Calculated properties

rhombohedral LaAlO3 (R-3c), Sb on Al's site, charge 0, atom: Sb with 6 O at 2.08 to 2.18 Å, part of the defect / PBEsol ΔSCF on r2SCAN geometries (remark: such values missed their lab check, which had only other elements) / core-level Sb 3d binding-energy shift (relative to Sb on Al's site at charge +2) -1.75 eV